At the HSE06+D3(BJ)//r2SCAN+rVV10 level, an individual iridium atom on a bare (0001)-oriented alpha-Al<sub>2</sub>O<sub>3</sub> substrate (unreacted with the surface) (remark: the same calculation in r2SCAN+rVV10 missed its lab check) shows an E<sub>b</sub> = E<sub>slab</sub> + E<sub>atom</sub> − E<sub>slab</sub>+atom of 2.04 eV.
According to rev-vdW-DF2, a single Co adatom on monolayer WSe<sub>2</sub> (unreacted with the surface) (remark: the same calculation in r2SCAN+rVV10 missed its lab check) has an E<sub>b</sub> = E<sub>slab</sub> + E<sub>atom</sub> − E<sub>slab</sub>+atom of 2.08 eV.
At the PBEsol level, a single Ru adatom on bare C54-TiSi2(001) (including any reaction with the surface) (remark: the same calculation in r2SCAN+rVV10 missed its lab check; may include a change of the surface itself; it reacts with the surface, and a lower structure may well be missing; the thin slab distorts; the surface is metastable, as it has a lower form) shows an E<sub>b</sub> = E<sub>slab</sub> + E<sub>atom</sub> − E<sub>slab</sub>+atom of 8.24 eV.
According to PBEsol, isolated Rh_ad on Cl:Si(100)-(2×1) (one Si–Cl bond per dimer atom) (including any reaction with the surface) (remark: the same calculation in r2SCAN+rVV10 missed its lab check; an atom lies within the surface; it reacts with the surface, and a lower structure may well be missing) has an E<sub>b</sub> = E<sub>slab</sub> + E<sub>atom</sub> − E<sub>slab</sub>+atom of 6.11 eV.
According to r2SCAN+rVV10, a single Rh adatom on bare TiN(100) (unreacted with the surface) (remark: this method missed its lab check) has an E<sub>b</sub> = E<sub>slab</sub> + E<sub>atom</sub> − E<sub>slab</sub>+atom of 3.77 eV.
According to PBEsol, one adsorbed Mo atom on an Cu(111) substrate (unreacted with the surface) (remark: the same calculation in r2SCAN+rVV10 missed its lab check) has an E<sub>b</sub> = E<sub>slab</sub> + E<sub>atom</sub> − E<sub>slab</sub>+atom of 2.87 eV.
At the HSE06+D3(BJ)//r2SCAN+rVV10 level, a single Co adatom on monolayer h-BN (unreacted with the surface) (remark: the same calculation in r2SCAN+rVV10 missed its lab check) shows an E<sub>b</sub> = E<sub>slab</sub> + E<sub>atom</sub> − E<sub>slab</sub>+atom of 0.17 eV.
According to rev-vdW-DF2, an isolated Rh adatom on the clean p(2×2) buckled-dimer Ge(100) surface (including any reaction with the surface) (remark: the same calculation in r2SCAN+rVV10 missed its lab check; an atom lies within the surface; it reacts with the surface, and a lower structure may well be missing) has an E<sub>b</sub> = E<sub>slab</sub> + E<sub>atom</sub> − E<sub>slab</sub>+atom of 5.17 eV.
At the r2SCAN+rVV10 level, a single Ir adatom on α-cristobalite SiO2(101) with 4.9 F per nm² (unreacted with the surface) (remark: this method missed its lab check; an atom lies within the surface; rests on an intact structure that is metastable against reacting with the surface) shows an E<sub>b</sub> = E<sub>slab</sub> + E<sub>atom</sub> − E<sub>slab</sub>+atom of 0.87 eV.
According to PBEsol, a single Ir adatom on bare WC(0001), ending in W (unreacted with the surface) (remark: the same calculation in r2SCAN+rVV10 missed its lab check) has an E<sub>b</sub> = E<sub>slab</sub> + E<sub>atom</sub> − E<sub>slab</sub>+atom of 8.11 eV.
According to RPBE, one adsorbed Al atom on an Ta(110) substrate (unreacted with the surface) (remark: the same calculation in r2SCAN+rVV10 missed its lab check) has an E<sub>b</sub> = E<sub>slab</sub> + E<sub>atom</sub> − E<sub>slab</sub>+atom of 3.30 eV.
According to rev-vdW-DF2, a lone W ad-atom directly on GaN(10-10), with no layer in between (unreacted with the surface) (remark: the same calculation in r2SCAN+rVV10 missed its lab check) has an E<sub>b</sub> = E<sub>slab</sub> + E<sub>atom</sub> − E<sub>slab</sub>+atom of 4.96 eV.